At the r²SCAN+rVV10 level, R-3m NaErS2(0001) on P-3m1 Ag2BaS2(0001) shows a work of separation of 0.994 J/m², a d_min (film–substrate) of 2.45 Å and a dipole potential step across the interface of -3.38 eV.
According to r²SCAN+rVV10, the Bi(01-12)/AlGa3N4(010) [wurtzite (11-20)] interface has a d_min (film–substrate) of 2.78 Å and a dipole potential step across the interface of -0.505 eV.
According to r²SCAN+rVV10 with HSE06 band edges, I4/mmm Ca4P2O(001) on I41/amd HfSiO4(110) has a VBO (Ca4P2O relative to HfSiO4) of 4.40 eV and a CBO (Ca4P2O relative to HfSiO4) of -0.858 eV.
At the r²SCAN level, amorphous Al0.7Sn0.3O1N0.43 on GaN (remark: a learned potential made the glass) shows a ρ (insulator) of 4.19 g cm⁻³ and a high-frequency dielectric constant of the insulator of 3.88.